DFT results

| Crystal | Space group | Case | Theory | Remark | Result |
|---|---|---|---|---|---|
| orthorhombic ruthenium diboride | - | +2.4% biaxial (001) strain at constant perpendicular cell length | r2SCAN | without LO-TO splitting | highest-frequency Γ mode without LO–TO splitting 750 1/cm |
| Ge3Si3N8 | R3 | -0.75% uniaxial strain along [0001] | MACE-MPA-0 (machine-learned potential) | - | strain energy per atom 0.724 meV atom⁻¹; σ (uniaxial, tension positive) -2.911 GPa |
| rutile iridium oxide | - | under uniaxial strain of -3% in the [110] direction, other dimensions fixed | PBEsol | - | DOS near EF (about ±0.2 eV) 0.451 states/eV per atom; strain energy per atom 17.49 meV atom⁻¹; σ (uniaxial, tension positive) -18.45 GPa |
| TiGe2O6 | C222 | with the lattice vectors of SnGe2O6 | LDA | doubtful | hole effective mass mh* harmonically averaged over directions 3.362 m_e |